Within PBE, Ni6InAs (P4/mmm) (-1% biaxial strain in the (001) plane) is found to have an energy relative to the unstrained cell of 1.772 meV/atom and a mean in-plane stress, positive in tension of -2.248 GPa. Sn4SSeTe2 (Pm) (+0.8% biaxial strain in the (001) plane) was studied in MACE-MPA-0 (machine-learned potential) (remark: doubtful: it relaxed to a cell whose proportions differ from the given one's by over 8%), where its energy relative to the unstrained cell equals 0.332 meV/atom and its mean in-plane stress, positive in tension equals 0.214 GPa. monoclinic ordered Mg0.2Zn0.8O (C2/m) (+1.5% uniaxial deformation along [001]) was studied in r2SCAN+D4, where its energy relative to the unstrained cell equals 1.801 meV/atom and its uniaxial stress, positive in tension equals 4.062 GPa. Within SevenNet-0 (machine-learned potential), tetragonal Pb3ZrTi2O9 (P4mm) (biaxially strained by +1.2% in the (100) plane) is found to have an energy relative to the unstrained cell of 1.378 meV/atom and a mean in-plane stress, positive in tension of 1.247 GPa. A sheet of WSe2 (-1% biaxial strain in its plane) was studied in GFN1-xTB (tight binding), where its energy relative to the unstrained cell equals 2.445 meV/atom and its mean in-plane stress, positive in tension equals -1.282 N/m. Within PBE, GeSnO4 (P21/c) (+1.6% biaxial strain in the (001) plane) is found to have an energy relative to the unstrained cell of 4.936 meV/atom and a mean in-plane stress, positive in tension of 4.289 GPa. Within PET-OMat-S+D3(BJ) (machine-learned potential), a sheet of Ga3Se2S (+1.5% biaxial strain in its plane) is found to have an energy relative to the unstrained cell of 3.908 meV/atom and a mean in-plane stress, positive in tension of 1.344 N/m. monoclinic ordered Ge0.5Si0.5O2 (C2) (+3% uniaxial deformation along [001]) was studied in r²SCAN, where its energy relative to the unstrained cell equals 0.632 meV/atom and its uniaxial stress, positive in tension equals 0.382 GPa. Within PBEsol, LuF3 (P-3c1) (+1.2% uniaxial strain along [0001]) (remark: doubtful) is found to have an energy relative to the unstrained cell of 0.902 meV/atom. monoclinic Ni2Pt2GeSi3 (Pm) (uniaxial strain ∥ [010]: +1.6%, transverse dimensions constant) was studied in MACE-MPA-0 (machine-learned potential), where its energy relative to the unstrained cell equals 2.130 meV/atom and its uniaxial stress, positive in tension equals 2.950 GPa. Within PBEsol, monoclinic Bi4AsO4I (C2/m) (-0.75% uniaxial deformation along [001]) is found to have an energy relative to the unstrained cell of 0.294 meV/atom and a uniaxial stress, positive in tension of -0.631 GPa. orthorhombic tridymite (silica) (C2221) (biaxially strained by +2% in the (001) plane) was studied in PBEsol, where its energy relative to the unstrained cell equals 1.586 meV/atom and its mean in-plane stress, positive in tension equals 1.145 GPa.